r²SCAN on HSE06 geometries predicts that a bismuth-vacancy complex in Ge (experimental lattice parameters, q = 0, S = 1/2, approximately Cs symmetry) (remark: probably depends on the cell's size; sensitive to the k-mesh) has a spin population summed over all Bi atoms of -0.01 electrons and a spin population summed over all Ge atoms of 1.00 electrons.